First-principles data

gaseous Mg(iPr-amd)2, name: bis(N,N'-diisopropylacetamidinato)magnesium
functional: ωB97M-V without VV10//ωB97X-D3(BJ)
electric dipole moment: 0.07 D

amorphous SiO2 with 4.1×10¹⁴ OH/cm², reaction O-[C3H9Si]* + Ru(EtCp)2 → O-Ru(EtCp)* + [C3H9Si]EtCp (Ru(EtCp)2 = bis(ethylcyclopentadienyl)ruthenium) at a full inhibitor layer of (dimethylamino)trimethylsilane (bound by SiMe3(NMe2) + H* → SiC3H9* + C2H7N; 2.8 per nm²), less one molecule per cell,, supercell area of 1.45 nm²
functional: ωB97M-V//r²SCAN+rVV10
remark: not checked against measurements; a higher saddle may lie on the way; from a constrained structure, not a true saddle; one patch of a glass that a learned potential made; the slab has a lower form
TS energy relative to separated reactants: 3.07 eV
activation energy Ea referenced to the adsorbed state: 3.95 eV

Y2Ni2Ga (Immm), r²SCAN geometry, a < b < c setting
functional: HSE06 hybrid DFT
(ρ₀λ)_a, constant mean free path: 10.8 ×10⁻¹⁶ Ω m²
product of bulk resistivity and electron mean free path for current along b, with constant mean free path: 32.5 ×10⁻¹⁶ Ω m²
c-axis ρ₀λ figure of merit in the constant-mean-free-path approximation: 14.4 ×10⁻¹⁶ Ω m²
resistivity scaling figure of merit ρλ (constant-λ approximation, from orientation-averaged σ): 15.6 ×10⁻¹⁶ Ω m²

CH3NCH* dissociation to CH3NC* + H* at the (0001) surface of ruthenium
functional: RPBE//rev-vdW-DF2
transition-state energy relative to the adsorbed reactant: 0.69 eV